Simulation summary

formula  symmetry  case  theory  theoretical minimum vertical band gap [eV]
Pb2SnSe2Te  Imm2  (010) surface, 6.2 Å film  AM05  0.978
Be3ZnSTeSe2  Cm  -  HSE06@PBE  2.542